{"formula": "KAlSi (potassium aluminum silicide)", "sg": "No. 194", "xc": "LAK", "volume [A^3/atom]": 28}
{"formula": "CsKAgSb (cesium potassium silver antimonide)", "sg": "No. 40", "xc": "r2SCAN+rVV10", "volume [A^3/atom]": 38}